DFT results

compound & symmetry & observed & method & result \\
\hline
Sm2Zr3F16 & P422, No. 89 & - & r2SCAN meta-GGA & density ρ 5.39 g/cm3; energy relative to competing phases 93 meV atom⁻¹ \\
BaCa2PN & Cc, No. 9 & - & GGA-PBEsol & density ρ 3.69 g/cm3 \\
Ni3Hg2S2 & R-3m, No. 166 & - & r2SCAN meta-GGA & density ρ 9.17 g/cm3; energy relative to competing phases 18 meV atom⁻¹; cohesive energy 3.26 eV per atom; DOS at the Fermi level 0.43 per eV per atom \\
MgGa2Bi2Se & P63/mmc & - & rev-vdW-DF2 & density ρ 6.05 g/cm3; energy relative to competing phases 184 meV atom⁻¹; DOS at the Fermi level 0.25 per eV per atom \\
ScNbRu2 & Fm-3m, No. 225 & - & r2SCAN meta-GGA & density ρ 8.87 g/cm3; cohesive energy 6.36 eV per atom; DOS at the Fermi level 0.13 per eV per atom \\
Tl3Ag2SbTe4 & C2/m, No. 12 & - & r2SCAN+rVV10 & density ρ 7.94 g/cm3; energy relative to competing phases 21 meV atom⁻¹; cohesive energy 2.84 eV per atom \\
PdGe2 & Cmce, No. 64 & - & r2SCAN meta-GGA & density ρ 8.01 g/cm3; cohesive energy 4.09 eV per atom; DOS at the Fermi level 0.338 per eV per atom \\
LuAc2AlO6 & Fm-3m & - & r2SCAN meta-GGA & density ρ 9.47 g/cm3; energy relative to competing phases 67 meV atom⁻¹; cohesive energy 6.82 eV per atom \\
BaPtCl6 & R-3m & - & r2SCAN+D3 & density ρ 4.44 g/cm3; energy relative to competing phases -27 meV atom⁻¹ \\
Pb3GeS4 & P-1, No. 2 & - & r2SCAN meta-GGA & density ρ 6.62 g/cm3; energy relative to competing phases 44 meV atom⁻¹; cohesive energy 3.56 eV per atom \\
Li(H2Se)(SeH) & C2/m, No. 12 & - & r2SCAN+rVV10 & density ρ 2.42 g/cm3; energy relative to competing phases 39 meV atom⁻¹; cohesive energy 2.67 eV per atom \\
Cs2HgPdBr6 & I4/mmm, No. 139 & - & r2SCAN+rVV10 & density ρ 5.26 g/cm3; energy relative to competing phases -12 meV atom⁻¹; cohesive energy 2.73 eV per atom \\
Bi2InAlSe6 & R3m, No. 160 & - & optB86b-vdW & density ρ 6.53 g/cm3 \\
KAuS2 & Pmmm, No. 47 & - & r2SCAN+rVV10 & density ρ 4.93 g/cm3; cohesive energy 3.37 eV per atom \\
Th3PdBe2Al3 & P-62m, No. 189 & - & r2SCAN meta-GGA & density ρ 8.14 g/cm3; cohesive energy 4.90 eV per atom; DOS at the Fermi level 0.496 per eV per atom \\
NaOH & R3m, No. 160 & NaOH (Cmcm): density = 2.03 g/cm³ & r2SCAN meta-GGA & density ρ 1.95 g/cm3; energy relative to competing phases 42 meV atom⁻¹ \\
Rh2BeH2 & I4/mmm, No. 139 & - & r2SCAN meta-GGA & density ρ 9.04 g/cm3; energy relative to competing phases 59 meV atom⁻¹; cohesive energy 4.07 eV per atom; DOS at the Fermi level 0.29 per eV per atom \\
TcMnAs & P-62m & - & r2SCAN meta-GGA & density ρ 8.53 g/cm3; cohesive energy 4.42 eV per atom; DOS at the Fermi level 0.52 per eV per atom \\
Zr2N2IBr & Ama2 & - & r2SCAN+rVV10 & density ρ 4.83 g/cm3; cohesive energy 5.86 eV per atom \\
BaAuO2 & P4/mmm, No. 123 & - & r2SCAN+rVV10 & density ρ 9.12 g/cm3; cohesive energy 4.55 eV per atom; DOS at the Fermi level 0.11 per eV per atom \\
Ti3NbCN3 & R3m, No. 160 & - & r2SCAN meta-GGA & density ρ 6.06 g/cm3; energy relative to competing phases 48 meV atom⁻¹; cohesive energy 6.88 eV per atom; DOS at the Fermi level 0.37 per eV per atom \\
Rh2PdH2 & I-4m2, No. 119 & - & r2SCAN meta-GGA & density ρ 10.38 g/cm3; cohesive energy 3.90 eV per atom; DOS at the Fermi level 0.515 per eV per atom \\
AgZn2InTe4 & I-42m, No. 121 & - & r2SCAN+rVV10 & density ρ 5.85 g/cm3; energy relative to competing phases 10 meV atom⁻¹; cohesive energy 2.82 eV per atom \\
Cd2PI & I-42d, No. 122 & - & r2SCAN+rVV10 & density ρ 5.03 g/cm3; energy relative to competing phases 9 meV atom⁻¹; cohesive energy 2.26 eV per atom \\
VMnRu2 & Fm-3m, No. 225 & - & r2SCAN meta-GGA & density ρ 9.53 g/cm3; cohesive energy 5.41 eV per atom; DOS at the Fermi level 0.616 per eV per atom \\
HfTiN2 & R-3m, No. 166 & - & r2SCAN meta-GGA & density ρ 9.94 g/cm3; energy relative to competing phases 35 meV atom⁻¹; DOS at the Fermi level 0.39 per eV per atom \\
RbBiO2 & R-3m, No. 166 & - & r2SCAN meta-GGA & density ρ 7.25 g/cm3; energy relative to competing phases 140 meV atom⁻¹ \\
Li2CaSiO4 & I-42m, No. 121 & - & BEEF-vdW & density ρ 2.83 g/cm3 \\
YbNi & Pm-3m, No. 221 & - & r2SCAN+rVV10 & density ρ 10.75 g/cm3; energy relative to competing phases 86 meV atom⁻¹; cohesive energy 3.76 eV per atom; DOS at the Fermi level 2.57 per eV per atom \\
Pb2(BO3)Br & P321, No. 150 & - & r2SCAN+rVV10 & density ρ 6.46 g/cm3; energy relative to competing phases -4 meV atom⁻¹; cohesive energy 5.01 eV per atom \\
Ba3SrB8S16 & P422, No. 89 & - & r2SCAN meta-GGA & density ρ 3.10 g/cm3; energy relative to competing phases 25 meV atom⁻¹; cohesive energy 4.86 eV per atom \\
CaMnCdP2 & P21/m, No. 11 & - & r2SCAN+rVV10 & density ρ 4.33 g/cm3; energy relative to competing phases 6 meV atom⁻¹; cohesive energy 3.66 eV per atom \\